Calculated properties

According to DFT (LDA), low cristobalite (SiO2) has an energy relative to the C2221 phase of -0.77 meV/atom.